Task: estimate the HSEsol result for triclinic MoBi8As7S24 (P1, #1).
Answer: largest local moment 1.80 Bohr magnetons and μ_0M 0.00 T

Q: What does DFT-r2SCAN give for monoclinic FeZr2Ge2 (C2/m, #12)?
A: The largest local moment is 2.23 Bohr magnetons, the μ_0M is 0.00 T, the absolute spin polarisation at the Fermi level is 0.00 % and the min(E_non-FM) − E_FM is -50 meV per magnetic atom.

Q: What does DFT-r2SCAN give for Cr3Al (P4/mmm)?
A: The largest local moment is 2.55 Bohr magnetons, the μ_0M is 0.64 T and the absolute spin polarisation at the Fermi level is 79 %.

Task: estimate the r2SCAN+D4 result for 2H-tantalum disulfide (P6_3/mmc, #194) (remark: the magnetic order is undecided).
Answer: largest local moment 0.32 Bohr magnetons, μ_0M 0.14 T, absolute spin polarisation at the Fermi level 53 % and min(E_non-FM) − E_FM 2 meV per magnetic atom

Task: estimate the r2SCAN0 result for triclinic IrHf7BaO16 (P1, #1) (remark: the magnetic order is undecided).
Answer: largest local moment 0.54 Bohr magnetons and μ_0M 0.04 T

Task: estimate the DFT-HSE06 result for cubic CoNa6F8 (Fm-3m, #225) (remark: the magnetic order is undecided).
Answer: largest local moment 2.65 Bohr magnetons, μ_0M 0.00 T and min(E_non-FM) − E_FM 0.0 meV per magnetic atom

Q: What does DFT-r2SCAN give for rhombohedral Fe4Mn4CaRa7O24 (R3m, #160)?
A: The largest local moment is 3.33 Bohr magnetons, the μ_0M is 0.62 T, the absolute spin polarisation at the Fermi level is 100 % and the min(E_non-FM) − E_FM is 9 meV per magnetic atom.

Task: estimate the r2SCAN+U result for triclinic Ce4AgNa4Rb7F24 (P1, #1) (remark: the magnetic order is undecided).
Answer: largest local moment 0.93 Bohr magnetons, μ_0M 0.06 T and min(E_non-FM) − E_FM 0.0 meV per magnetic atom

Q: What does DFT-HSE06 give for triclinic V8CrCa7O16 (P1, #1)?
A: The largest local moment is 3.18 Bohr magnetons and the μ_0M is 0.00 T.

Q: What does DFT-r2SCAN give for hexagonal Fe3TcHf2 (P6_3/mmc, #194)?
A: The largest local moment is 2.49 Bohr magnetons, the μ_0M is 0.00 T, the absolute spin polarisation at the Fermi level is 0.00 % and the min(E_non-FM) − E_FM is -9 meV per magnetic atom.

Task: estimate the DFT-r2SCAN result for tetragonal Ru2ULa2 (P4/mbm, #127).
Answer: largest local moment 1.18 Bohr magnetons, μ_0M 0.00 T, absolute spin polarisation at the Fermi level 0.00 % and min(E_non-FM) − E_FM -15 meV per magnetic atom

Task: estimate the DFT-r2SCAN result for trigonal AlCo3Fe2 (P-3m1, #164).
Answer: largest local moment 3.00 Bohr magnetons, μ_0M 1.70 T, absolute spin polarisation at the Fermi level 100 % and min(E_non-FM) − E_FM 142 meV per magnetic atom